Relaxed structures from a DFT study of the Si vacancy on Pd-terminated Fe2P-type Pd2Si(11-20)

They can include metastable forms and reference structures, such as a clean host or a free molecule. Learned potentials proposed many of the starting structures, and made any amorphous part.

A slab (Pd136Si71), relaxed in r2SCAN with the first 88 atoms held:
207
Lattice="14.0048 -11.2088 0 14.0048 11.2088 0 0 0 24" pbc="T T F"
Pd 14.005 -9.725 6.5
Pd 3.501 -1.483 6.5
Pd 7.002 -1.483 6.5
Pd 10.504 -1.483 6.5
Pd 14.005 -1.483 6.5
Pd 17.506 -1.483 6.5
Pd 21.007 -1.483 6.5
Pd 24.508 -1.483 6.5
Pd 3.501 1.483 6.5
Pd 7.002 1.483 6.5
Pd 10.504 1.483 6.5
Pd 14.005 1.483 6.5
Pd 17.506 1.483 6.5
Pd 21.007 1.483 6.5
Pd 24.508 1.483 6.5
Pd 14.005 9.725 6.5
Si 10.504 -7.473 7.356
Si 14.005 -7.473 7.356
Si 17.506 -7.472 7.356
Si 7.002 -3.736 7.356
Si 10.504 -3.736 7.356
Si 14.005 -3.736 7.356
Si 17.506 -3.736 7.356
Si 21.007 -3.736 7.356
Si 1.751 0 7.356
Si 5.252 0 7.356
Si 8.753 0 7.356
Si 12.254 0 7.356
Si 15.755 0 7.356
Si 19.257 0 7.356
Si 22.758 0 7.356
Si 26.259 0 7.356
Si 7.002 3.736 7.356
Si 10.504 3.736 7.356
Si 14.005 3.736 7.356
Si 17.506 3.736 7.356
Si 21.007 3.736 7.356
Si 10.504 7.472 7.356
Si 14.005 7.473 7.356
Si 17.506 7.472 7.356
Pd 8.753 -5.604 8.045
Pd 12.254 -5.604 8.045
Pd 15.755 -5.604 8.045
Pd 19.257 -5.604 8.045
Pd 8.753 5.604 8.045
Pd 12.254 5.604 8.045
Pd 15.755 5.604 8.045
Pd 19.257 5.604 8.045
Pd 12.254 -9.003 8.63
Pd 15.755 -9.003 8.63
Pd 5.252 -2.206 8.63
Pd 8.753 -2.206 8.63
Pd 12.254 -2.206 8.63
Pd 15.755 -2.206 8.63
Pd 19.257 -2.206 8.63
Pd 22.758 -2.206 8.63
Pd 5.252 2.206 8.63
Pd 8.753 2.206 8.63
Pd 12.254 2.206 8.63
Pd 15.755 2.206 8.63
Pd 19.257 2.206 8.63
Pd 22.758 2.206 8.63
Pd 12.254 9.003 8.63
Pd 15.755 9.003 8.63
Pd 0 0 9.069
Pd 3.501 0 9.069
Pd 7.002 0 9.069
Pd 10.504 0 9.069
Pd 14.005 0 9.069
Pd 17.506 0 9.069
Pd 21.007 0 9.069
Pd 24.508 0 9.069
Pd 10.504 -7.088 9.736
Pd 14.005 -7.088 9.736
Pd 17.506 -7.088 9.736
Pd 7.002 -4.121 9.736
Pd 10.504 -4.121 9.736
Pd 14.005 -4.121 9.736
Pd 17.506 -4.121 9.736
Pd 21.007 -4.121 9.736
Pd 7.002 4.121 9.736
Pd 10.504 4.121 9.736
Pd 14.005 4.121 9.736
Pd 17.506 4.121 9.736
Pd 21.007 4.121 9.736
Pd 10.504 7.088 9.736
Pd 14.005 7.088 9.736
Pd 17.506 7.088 9.736
Si 13.934 -9.347 10.636
Si 8.748 -5.605 10.579
Si 12.254 -5.577 10.595
Si 15.761 -5.605 10.578
Si 19.257 -5.605 10.605
Si 3.515 -1.861 10.605
Si 6.995 -1.866 10.606
Si 10.491 -1.861 10.609
Si 14.017 -1.861 10.609
Si 17.514 -1.866 10.606
Si 20.993 -1.861 10.606
Si 24.578 -1.862 10.636
Si 3.515 1.861 10.606
Si 6.995 1.866 10.606
Si 10.491 1.861 10.609
Si 14.017 1.861 10.609
Si 17.513 1.866 10.606
Si 20.994 1.861 10.605
Si 24.578 1.862 10.635
Si 8.748 5.605 10.579
Si 12.254 5.577 10.595
Si 15.761 5.605 10.579
Si 19.257 5.604 10.604
Si 13.937 9.346 10.634
Pd 26.259 -0.003 11.209
Pd 1.698 0.004 11.275
Pd 5.241 0.001 11.258
Pd 8.745 0.001 11.258
Pd 12.254 -0.001 11.271
Pd 15.764 -0.001 11.258
Pd 19.268 0 11.258
Pd 22.811 -0.004 11.275
Pd 15.713 -7.89 11.789
Pd 5.247 -3.362 11.83
Pd 19.261 -3.362 11.831
Pd 8.73 -3.342 11.816
Pd 12.254 -3.316 11.804
Pd 15.779 -3.342 11.816
Pd 22.8 -3.319 11.789
Pd 8.73 3.342 11.816
Pd 12.254 3.316 11.804
Pd 15.778 3.342 11.816
Pd 22.8 3.32 11.789
Pd 5.247 3.362 11.831
Pd 19.262 3.361 11.83
Pd 15.714 7.888 11.79
Pd 12.254 -7.73 11.881
Pd 12.255 7.732 11.879
Pd 7.019 -5.618 12.288
Pd 17.489 -5.619 12.288
Pd 10.472 -5.548 12.277
Pd 14.036 -5.548 12.278
Pd 10.473 5.549 12.277
Pd 14.036 5.548 12.278
Pd 7.019 5.619 12.288
Pd 17.49 5.618 12.287
Pd 13.839 -9.78 12.982
Pd 3.478 -1.417 12.971
Pd 6.984 -1.421 12.97
Pd 10.482 -1.425 12.978
Pd 14.026 -1.426 12.978
Pd 17.525 -1.421 12.971
Pd 21.029 -1.418 12.973
Pd 24.673 -1.429 12.984
Pd 3.48 1.417 12.973
Pd 6.984 1.421 12.971
Pd 10.483 1.425 12.978
Pd 14.025 1.425 12.978
Pd 17.524 1.421 12.97
Pd 21.031 1.416 12.971
Pd 24.672 1.428 12.98
Pd 13.844 9.78 12.981
Si 10.447 -7.385 13.81
Si 14.059 -7.384 13.81
Si 1.617 0.002 13.813
Si 22.892 -0.001 13.813
Si 10.45 7.384 13.811
Si 14.063 7.384 13.809
Si 17.5 -7.402 13.946
Si 6.996 -3.807 13.928
Si 17.512 -3.808 13.928
Si 21.013 -3.808 13.946
Si 5.228 -0.001 13.903
Si 8.732 0.001 13.908
Si 12.254 0 13.897
Si 15.776 0 13.908
Si 19.281 0 13.903
Si 6.997 3.808 13.929
Si 17.512 3.807 13.928
Si 21.015 3.807 13.944
Si 17.5 7.401 13.944
Si 10.477 -3.764 13.959
Si 14.031 -3.764 13.96
Si 10.478 3.764 13.959
Si 14.031 3.764 13.959
Pd 12.254 -5.394 14.445
Pd 12.253 5.394 14.446
Pd 8.745 -5.589 14.495
Pd 15.763 -5.589 14.495
Pd 19.256 -5.605 14.475
Pd 8.746 5.588 14.495
Pd 15.764 5.587 14.495
Pd 19.257 5.604 14.475
Pd 15.715 -8.732 14.737
Pd 22.797 -2.478 14.738
Pd 22.797 2.474 14.738
Pd 15.717 8.733 14.739
Pd 12.253 -8.362 14.847
Pd 5.239 -2.48 14.777
Pd 8.721 -2.458 14.801
Pd 15.787 -2.458 14.801
Pd 19.268 -2.481 14.778
Pd 12.254 -2.428 14.788
Pd 12.255 2.427 14.788
Pd 5.24 2.481 14.778
Pd 8.722 2.458 14.8
Pd 15.787 2.458 14.801
Pd 19.27 2.48 14.777
Pd 12.257 8.363 14.845

A slab (Pd136Si71), relaxed in r2SCAN with the first 88 atoms held:
207
Lattice="14.0048 -11.2088 0 14.0048 11.2088 0 0 0 24" pbc="T T F"
Pd 14.005 -9.725 6.5
Pd 3.501 -1.483 6.5
Pd 7.002 -1.483 6.5
Pd 10.504 -1.483 6.5
Pd 14.005 -1.483 6.5
Pd 17.506 -1.483 6.5
Pd 21.007 -1.483 6.5
Pd 24.508 -1.483 6.5
Pd 3.501 1.483 6.5
Pd 7.002 1.483 6.5
Pd 10.504 1.483 6.5
Pd 14.005 1.483 6.5
Pd 17.506 1.483 6.5
Pd 21.007 1.483 6.5
Pd 24.508 1.483 6.5
Pd 14.005 9.725 6.5
Si 10.504 -7.473 7.356
Si 14.005 -7.473 7.356
Si 17.506 -7.472 7.356
Si 7.002 -3.736 7.356
Si 10.504 -3.736 7.356
Si 14.005 -3.736 7.356
Si 17.506 -3.736 7.356
Si 21.007 -3.736 7.356
Si 1.751 0 7.356
Si 5.252 0 7.356
Si 8.753 0 7.356
Si 12.254 0 7.356
Si 15.755 0 7.356
Si 19.257 0 7.356
Si 22.758 0 7.356
Si 26.259 0 7.356
Si 7.002 3.736 7.356
Si 10.504 3.736 7.356
Si 14.005 3.736 7.356
Si 17.506 3.736 7.356
Si 21.007 3.736 7.356
Si 10.504 7.472 7.356
Si 14.005 7.473 7.356
Si 17.506 7.472 7.356
Pd 8.753 -5.604 8.045
Pd 12.254 -5.604 8.045
Pd 15.755 -5.604 8.045
Pd 19.257 -5.604 8.045
Pd 8.753 5.604 8.045
Pd 12.254 5.604 8.045
Pd 15.755 5.604 8.045
Pd 19.257 5.604 8.045
Pd 12.254 -9.003 8.63
Pd 15.755 -9.003 8.63
Pd 5.252 -2.206 8.63
Pd 8.753 -2.206 8.63
Pd 12.254 -2.206 8.63
Pd 15.755 -2.206 8.63
Pd 19.257 -2.206 8.63
Pd 22.758 -2.206 8.63
Pd 5.252 2.206 8.63
Pd 8.753 2.206 8.63
Pd 12.254 2.206 8.63
Pd 15.755 2.206 8.63
Pd 19.257 2.206 8.63
Pd 22.758 2.206 8.63
Pd 12.254 9.003 8.63
Pd 15.755 9.003 8.63
Pd 0 0 9.069
Pd 3.501 0 9.069
Pd 7.002 0 9.069
Pd 10.504 0 9.069
Pd 14.005 0 9.069
Pd 17.506 0 9.069
Pd 21.007 0 9.069
Pd 24.508 0 9.069
Pd 10.504 -7.088 9.736
Pd 14.005 -7.088 9.736
Pd 17.506 -7.088 9.736
Pd 7.002 -4.121 9.736
Pd 10.504 -4.121 9.736
Pd 14.005 -4.121 9.736
Pd 17.506 -4.121 9.736
Pd 21.007 -4.121 9.736
Pd 7.002 4.121 9.736
Pd 10.504 4.121 9.736
Pd 14.005 4.121 9.736
Pd 17.506 4.121 9.736
Pd 21.007 4.121 9.736
Pd 10.504 7.088 9.736
Pd 14.005 7.088 9.736
Pd 17.506 7.088 9.736
Si 13.938 -9.376 10.644
Si 8.77 -5.614 10.61
Si 15.744 -5.578 10.589
Si 19.253 -5.593 10.575
Si 6.985 -1.864 10.575
Si 10.469 -1.86 10.638
Si 21.041 -1.875 10.613
Si 24.475 -1.88 10.61
Si 3.41 -1.848 10.625
Si 3.488 1.853 10.644
Si 7.062 1.861 10.58
Si 10.482 1.869 10.591
Si 13.975 1.877 10.567
Si 17.554 1.861 10.605
Si 21.005 1.852 10.615
Si 24.513 1.868 10.557
Si 8.748 5.604 10.611
Si 12.249 5.624 10.579
Si 15.763 5.567 10.603
Si 19.253 5.599 10.559
Si 12.263 -5.571 10.652
Si 14.02 -1.845 10.654
Si 17.498 -1.846 10.659
Si 14.185 9.33 10.666
Pd 22.755 -0.03 11.249
Pd 1.752 0.118 11.244
Pd 26.362 -0.261 11.282
Pd 19.236 -0.16 11.298
Pd 8.769 -0.103 11.262
Pd 12.227 -0.07 11.265
Pd 5.168 0.096 11.291
Pd 15.787 0.052 11.271
Pd 15.718 -7.93 11.685
Pd 12.241 -3.198 11.704
Pd 15.779 -3.238 11.695
Pd 12.239 -7.861 11.776
Pd 8.802 -3.359 11.844
Pd 5.203 -3.336 11.778
Pd 19.225 -3.28 11.8
Pd 5.23 3.3 11.79
Pd 15.801 3.308 11.795
Pd 19.295 3.317 11.789
Pd 22.732 3.288 11.779
Pd 8.757 3.393 11.841
Pd 12.187 3.378 11.826
Pd 12.318 7.928 11.759
Pd 22.733 -3.411 11.853
Pd 15.784 7.705 11.886
Pd 6.981 -5.589 12.238
Pd 10.495 -5.653 12.341
Pd 17.524 -5.607 12.265
Pd 20.952 -5.619 12.293
Pd 14.025 -5.501 12.316
Pd 13.971 5.548 12.269
Pd 17.561 5.539 12.3
Pd 10.524 5.641 12.291
Pd 24.627 1.33 12.847
Pd 3.362 -1.401 12.948
Pd 6.944 -1.437 12.922
Pd 7.03 1.409 12.918
Pd 10.458 1.415 12.935
Pd 13.942 1.509 12.914
Pd 14.012 -9.788 13.027
Pd 24.468 -1.489 12.998
Pd 21.079 -1.445 12.999
Pd 14.049 -1.311 13.043
Pd 17.614 1.416 12.983
Pd 21.004 1.39 12.996
Pd 14.31 9.746 13.046
Pd 10.506 -1.428 13.11
Pd 3.336 1.52 13.128
Pd 17.347 -1.455 13.159
Si 26.403 -0.281 13.817
Si 5.15 -0.006 13.837
Si 12.244 0.05 13.845
Si 15.74 0.185 13.821
Si 17.715 7.399 13.796
Si 11.017 -7.664 13.93
Si 17.907 -7.416 13.909
Si 6.859 -3.764 13.939
Si 10.278 -3.746 13.914
Si 19.271 -0.107 13.918
Si 8.7 -0.006 13.93
Si 22.809 0.031 13.884
Si 6.982 3.786 13.936
Si 10.483 3.796 13.919
Si 21.079 3.78 13.888
Si 14.078 7.343 13.851
Si 17.484 -3.828 13.969
Si 21.09 -3.824 13.953
Si 13.933 3.793 13.982
Si 17.57 3.784 13.98
Si 10.44 7.362 13.992
Si 15.567 -8.288 14.075
Pd 13.486 -7.261 14.374
Pd 15.712 5.373 14.443
Pd 8.491 -5.458 14.525
Pd 19.26 -5.5 14.519
Pd 15.285 -3.24 14.453
Pd 12.426 -2.951 14.522
Pd 8.743 5.543 14.487
Pd 19.357 5.547 14.497
Pd 12.236 5.556 14.497
Pd 16.042 -5.949 14.569
Pd 22.965 2.545 14.635
Pd 15.755 2.462 14.735
Pd 12.319 8.605 14.685
Si 13.726 -4.932 14.799
Pd 19.304 -2.525 14.755
Pd 8.581 -2.401 14.845
Pd 5.202 -2.329 14.827
Pd 8.729 2.448 14.783
Pd 12.194 2.428 14.795
Pd 19.327 2.495 14.811
Pd 22.765 -2.462 14.873
Pd 5.394 2.285 14.871
Pd 15.915 8.318 14.867
Pd 11.386 -5.563 14.955
Pd 12.075 -9.53 15.09

A slab (Pd136Si71), relaxed in r2SCAN with the first 88 atoms held:
207
Lattice="14.0048 -11.2088 0 14.0048 11.2088 0 0 0 24" pbc="T T F"
Pd 14.005 -9.725 6.5
Pd 3.501 -1.483 6.5
Pd 7.002 -1.483 6.5
Pd 10.504 -1.483 6.5
Pd 14.005 -1.483 6.5
Pd 17.506 -1.483 6.5
Pd 21.007 -1.483 6.5
Pd 24.508 -1.483 6.5
Pd 3.501 1.483 6.5
Pd 7.002 1.483 6.5
Pd 10.504 1.483 6.5
Pd 14.005 1.483 6.5
Pd 17.506 1.483 6.5
Pd 21.007 1.483 6.5
Pd 24.508 1.483 6.5
Pd 14.005 9.725 6.5
Si 10.504 -7.473 7.356
Si 14.005 -7.473 7.356
Si 17.506 -7.472 7.356
Si 7.002 -3.736 7.356
Si 10.504 -3.736 7.356
Si 14.005 -3.736 7.356
Si 17.506 -3.736 7.356
Si 21.007 -3.736 7.356
Si 1.751 0 7.356
Si 5.252 0 7.356
Si 8.753 0 7.356
Si 12.254 0 7.356
Si 15.755 0 7.356
Si 19.257 0 7.356
Si 22.758 0 7.356
Si 26.259 0 7.356
Si 7.002 3.736 7.356
Si 10.504 3.736 7.356
Si 14.005 3.736 7.356
Si 17.506 3.736 7.356
Si 21.007 3.736 7.356
Si 10.504 7.472 7.356
Si 14.005 7.473 7.356
Si 17.506 7.472 7.356
Pd 8.753 -5.604 8.045
Pd 12.254 -5.604 8.045
Pd 15.755 -5.604 8.045
Pd 19.257 -5.604 8.045
Pd 8.753 5.604 8.045
Pd 12.254 5.604 8.045
Pd 15.755 5.604 8.045
Pd 19.257 5.604 8.045
Pd 12.254 -9.003 8.63
Pd 15.755 -9.003 8.63
Pd 5.252 -2.206 8.63
Pd 8.753 -2.206 8.63
Pd 12.254 -2.206 8.63
Pd 15.755 -2.206 8.63
Pd 19.257 -2.206 8.63
Pd 22.758 -2.206 8.63
Pd 5.252 2.206 8.63
Pd 8.753 2.206 8.63
Pd 12.254 2.206 8.63
Pd 15.755 2.206 8.63
Pd 19.257 2.206 8.63
Pd 22.758 2.206 8.63
Pd 12.254 9.003 8.63
Pd 15.755 9.003 8.63
Pd 0 0 9.069
Pd 3.501 0 9.069
Pd 7.002 0 9.069
Pd 10.504 0 9.069
Pd 14.005 0 9.069
Pd 17.506 0 9.069
Pd 21.007 0 9.069
Pd 24.508 0 9.069
Pd 10.504 -7.088 9.736
Pd 14.005 -7.088 9.736
Pd 17.506 -7.088 9.736
Pd 7.002 -4.121 9.736
Pd 10.504 -4.121 9.736
Pd 14.005 -4.121 9.736
Pd 17.506 -4.121 9.736
Pd 21.007 -4.121 9.736
Pd 7.002 4.121 9.736
Pd 10.504 4.121 9.736
Pd 14.005 4.121 9.736
Pd 17.506 4.121 9.736
Pd 21.007 4.121 9.736
Pd 10.504 7.088 9.736
Pd 14.005 7.088 9.736
Pd 17.506 7.088 9.736
Si 19.276 -5.601 10.54
Si 14.073 -9.332 10.642
Si 8.746 -5.6 10.576
Si 12.272 -5.583 10.626
Si 15.73 -5.552 10.635
Si 3.427 -1.86 10.631
Si 6.983 -1.854 10.602
Si 10.493 -1.865 10.631
Si 14.03 -1.872 10.64
Si 17.462 -1.857 10.645
Si 21.046 -1.868 10.613
Si 24.497 -1.861 10.603
Si 3.407 1.866 10.643
Si 7.055 1.858 10.591
Si 10.493 1.863 10.597
Si 13.976 1.869 10.581
Si 17.55 1.865 10.597
Si 20.983 1.857 10.592
Si 24.517 1.863 10.605
Si 8.754 5.61 10.608
Si 12.25 5.609 10.575
Si 15.757 5.575 10.599
Si 19.258 5.611 10.572
Si 14.072 9.345 10.621
Pd 1.754 0.014 11.198
Pd 19.234 -0.161 11.272
Pd 8.763 -0.089 11.264
Pd 12.24 -0.087 11.262
Pd 15.777 0.05 11.264
Pd 22.765 -0.012 11.259
Pd 5.185 0.053 11.274
Pd 26.32 0.062 11.274
Pd 12.284 -7.834 11.846
Pd 22.766 -3.361 11.829
Pd 5.203 -3.312 11.785
Pd 8.746 -3.308 11.804
Pd 15.782 -3.311 11.795
Pd 19.239 -3.268 11.776
Pd 12.236 -3.248 11.755
Pd 5.215 3.264 11.752
Pd 15.776 3.307 11.792
Pd 22.754 3.323 11.798
Pd 12.197 3.363 11.817
Pd 19.289 3.372 11.828
Pd 12.303 7.891 11.787
Pd 15.751 -7.661 11.948
Pd 8.762 3.396 11.856
Pd 15.757 7.732 11.885
Pd 10.472 -5.589 12.249
Pd 17.608 -5.561 12.219
Pd 6.994 -5.576 12.265
Pd 20.968 -5.602 12.285
Pd 13.976 5.543 12.277
Pd 10.528 5.64 12.284
Pd 17.541 5.556 12.281
Pd 13.936 -5.511 12.447
Pd 7.025 1.419 12.941
Pd 10.491 1.4 12.944
Pd 20.976 1.392 12.933
Pd 13.943 1.485 12.937
Pd 14.231 -9.774 12.998
Pd 3.341 -1.406 12.97
Pd 6.941 -1.4 12.969
Pd 21.049 -1.447 12.999
Pd 24.547 -1.413 12.962
Pd 14.066 -1.348 12.997
Pd 17.587 1.43 12.957
Pd 24.524 1.408 12.98
Pd 3.262 1.457 13.011
Pd 14.163 9.797 12.955
Pd 10.5 -1.432 13.074
Pd 17.412 -1.419 13.103
Si 14.136 -7.517 13.785
Si 17.556 -7.469 13.771
Si 5.106 0.037 13.804
Si 26.408 0.019 13.807
Si 15.738 0.129 13.849
Si 13.931 7.388 13.8
Si 17.559 7.393 13.808
Si 10.427 -7.462 13.878
Si 6.958 -3.804 13.932
Si 10.397 -3.755 13.916
Si 17.536 -3.779 13.895
Si 19.274 -0.059 13.92
Si 8.717 -0.001 13.917
Si 12.268 -0.029 13.878
Si 22.773 -0.016 13.899
Si 7.025 3.813 13.927
Si 10.511 3.797 13.909
Si 20.982 3.789 13.895
Si 10.553 7.413 13.947
Si 21.05 -3.843 13.959
Si 13.951 3.781 13.981
Si 17.576 3.775 13.964
Pd 15.759 5.386 14.437
Pd 16.112 -5.666 14.487
Pd 8.703 -5.63 14.469
Pd 19.241 -5.637 14.486
Pd 8.777 5.593 14.468
Pd 12.242 5.572 14.5
Pd 19.299 5.586 14.492
Pd 11.76 -5.57 14.632
Pd 12.417 -2.742 14.638
Pd 12.301 -8.694 14.704
Pd 15.522 -2.848 14.684
Pd 5.193 -2.46 14.747
Pd 15.766 2.45 14.742
Pd 5.252 2.45 14.698
Pd 12.314 8.772 14.747
Si 13.932 -4.545 14.821
Pd 8.649 -2.457 14.813
Pd 19.301 -2.518 14.781
Pd 22.804 -2.496 14.785
Pd 12.208 2.428 14.808
Pd 19.301 2.427 14.825
Pd 22.706 2.426 14.767
Pd 8.757 2.468 14.774
Pd 15.742 8.371 14.822
Pd 13.964 -6.676 15.91

A slab (Pd136Si71), relaxed in r2SCAN with the first 88 atoms held:
207
Lattice="14.0048 -11.2088 0 14.0048 11.2088 0 0 0 24" pbc="T T F"
Pd 14.005 -9.725 6.5
Pd 3.501 -1.483 6.5
Pd 7.002 -1.483 6.5
Pd 10.504 -1.483 6.5
Pd 14.005 -1.483 6.5
Pd 17.506 -1.483 6.5
Pd 21.007 -1.483 6.5
Pd 24.508 -1.483 6.5
Pd 3.501 1.483 6.5
Pd 7.002 1.483 6.5
Pd 10.504 1.483 6.5
Pd 14.005 1.483 6.5
Pd 17.506 1.483 6.5
Pd 21.007 1.483 6.5
Pd 24.508 1.483 6.5
Pd 14.005 9.725 6.5
Si 10.504 -7.473 7.356
Si 14.005 -7.473 7.356
Si 17.506 -7.472 7.356
Si 7.002 -3.736 7.356
Si 10.504 -3.736 7.356
Si 14.005 -3.736 7.356
Si 17.506 -3.736 7.356
Si 21.007 -3.736 7.356
Si 1.751 0 7.356
Si 5.252 0 7.356
Si 8.753 0 7.356
Si 12.254 0 7.356
Si 15.755 0 7.356
Si 19.257 0 7.356
Si 22.758 0 7.356
Si 26.259 0 7.356
Si 7.002 3.736 7.356
Si 10.504 3.736 7.356
Si 14.005 3.736 7.356
Si 17.506 3.736 7.356
Si 21.007 3.736 7.356
Si 10.504 7.472 7.356
Si 14.005 7.473 7.356
Si 17.506 7.472 7.356
Pd 8.753 -5.604 8.045
Pd 12.254 -5.604 8.045
Pd 15.755 -5.604 8.045
Pd 19.257 -5.604 8.045
Pd 8.753 5.604 8.045
Pd 12.254 5.604 8.045
Pd 15.755 5.604 8.045
Pd 19.257 5.604 8.045
Pd 12.254 -9.003 8.63
Pd 15.755 -9.003 8.63
Pd 5.252 -2.206 8.63
Pd 8.753 -2.206 8.63
Pd 12.254 -2.206 8.63
Pd 15.755 -2.206 8.63
Pd 19.257 -2.206 8.63
Pd 22.758 -2.206 8.63
Pd 5.252 2.206 8.63
Pd 8.753 2.206 8.63
Pd 12.254 2.206 8.63
Pd 15.755 2.206 8.63
Pd 19.257 2.206 8.63
Pd 22.758 2.206 8.63
Pd 12.254 9.003 8.63
Pd 15.755 9.003 8.63
Pd 0 0 9.069
Pd 3.501 0 9.069
Pd 7.002 0 9.069
Pd 10.504 0 9.069
Pd 14.005 0 9.069
Pd 17.506 0 9.069
Pd 21.007 0 9.069
Pd 24.508 0 9.069
Pd 10.504 -7.088 9.736
Pd 14.005 -7.088 9.736
Pd 17.506 -7.088 9.736
Pd 7.002 -4.121 9.736
Pd 10.504 -4.121 9.736
Pd 14.005 -4.121 9.736
Pd 17.506 -4.121 9.736
Pd 21.007 -4.121 9.736
Pd 7.002 4.121 9.736
Pd 10.504 4.121 9.736
Pd 14.005 4.121 9.736
Pd 17.506 4.121 9.736
Pd 21.007 4.121 9.736
Pd 10.504 7.088 9.736
Pd 14.005 7.088 9.736
Pd 17.506 7.088 9.736
Si 17.45 -1.866 10.55
Si 24.456 1.875 10.51
Si 8.756 -5.568 10.612
Si 12.267 -5.595 10.646
Si 15.728 -5.631 10.628
Si 19.258 -5.641 10.567
Si 3.495 -1.87 10.572
Si 10.534 -1.857 10.607
Si 14.039 -1.855 10.588
Si 21.017 -1.871 10.586
Si 6.945 -1.847 10.586
Si 7.026 1.873 10.63
Si 10.506 1.868 10.61
Si 13.997 1.876 10.619
Si 8.741 5.577 10.616
Si 12.265 5.612 10.583
Si 15.762 5.578 10.613
Si 19.277 5.571 10.592
Si 14.089 9.313 10.578
Si 13.921 -9.365 10.66
Si 24.401 -1.909 10.653
Si 3.451 1.868 10.65
Si 17.541 1.88 10.65
Si 21.208 1.878 10.715
Pd 26.239 -0.318 11.248
Pd 22.727 -0.137 11.182
Pd 1.691 0.122 11.286
Pd 8.742 0.055 11.281
Pd 12.272 0.064 11.269
Pd 15.809 0.2 11.272
Pd 5.185 0.258 11.287
Pd 19.42 0.316 11.319
Pd 15.737 -7.982 11.688
Pd 8.702 -3.203 11.731
Pd 19.322 3.226 11.723
Pd 12.221 -7.919 11.754
Pd 5.248 -3.389 11.843
Pd 19.261 -3.365 11.772
Pd 12.329 -3.283 11.787
Pd 5.184 3.263 11.791
Pd 8.748 3.343 11.825
Pd 12.273 3.34 11.816
Pd 15.778 3.306 11.79
Pd 22.791 3.415 11.836
Pd 12.186 7.877 11.778
Pd 22.728 -3.51 11.885
Pd 15.735 -3.393 11.866
Pd 15.82 7.769 11.872
Pd 17.527 -5.62 12.243
Pd 10.5 -5.398 12.279
Pd 6.933 5.533 12.333
Pd 10.544 5.545 12.264
Pd 17.559 5.529 12.272
Pd 13.998 5.599 12.309
Pd 21.011 5.596 12.307
Pd 13.995 -5.709 12.39
Pd 17.627 -1.341 12.829
Pd 24.472 1.274 12.756
Pd 21.054 -1.46 12.914
Pd 3.5 -1.379 12.882
Pd 14.09 -1.358 12.92
Pd 6.88 -1.339 12.918
Pd 10.531 -1.418 12.961
Pd 10.516 1.439 12.989
Pd 6.995 1.483 13.039
Pd 14.029 1.467 13.02
Pd 14.041 9.641 12.955
Pd 13.8 -9.88 13.072
Pd 24.255 -1.518 13.055
Pd 17.611 1.478 13.127
Pd 21.556 1.327 13.241
Pd 3.276 1.483 13.204
Si 20.668 -3.775 13.819
Si 26.145 -0.326 13.812
Si 19.499 0.16 13.84
Si 14.14 -3.675 13.91
Si 17.713 -3.656 13.889
Si 6.868 -3.642 13.883
Si 1.646 -0.097 13.856
Si 8.735 0.023 13.882
Si 12.29 0.041 13.903
Si 5.171 0.137 13.926
Si 15.829 0.084 13.898
Si 10.418 7.337 13.867
Si 17.533 7.431 13.891
Si 12.912 -7.541 14.045
Si 17.383 -7.335 13.954
Si 10.543 3.754 13.96
Si 17.63 3.841 14.007
Si 13.986 3.851 13.988
Si 21.663 3.851 13.989
Si 14.092 7.319 14.027
Si 10.521 -3.727 14.078
Si 7.009 3.816 14.053
Pd 10.463 -7.193 14.221
Pd 15.201 -8.051 14.476
Pd 19.149 -5.627 14.516
Pd 8.582 -5.163 14.522
Pd 15.982 -5.199 14.467
Pd 19.641 2.749 14.538
Pd 8.857 5.373 14.471
Pd 12.217 5.553 14.508
Pd 15.853 5.627 14.485
Pd 19.213 5.799 14.492
Pd 12.405 -5.178 14.576
Pd 8.685 -2.319 14.735
Pd 15.919 -2.285 14.739
Si 23.351 2.064 14.67
Pd 12.216 8.564 14.695
Pd 22.533 -2.9 14.821
Pd 5.161 -2.308 14.822
Pd 12.342 -2.325 14.777
Pd 8.779 2.438 14.834
Pd 12.275 2.459 14.836
Pd 5.188 2.575 14.786
Pd 15.782 2.6 14.779
Pd 15.818 8.754 14.793
Pd 19.268 -2.158 14.873
Pd 25.794 1.715 15.023
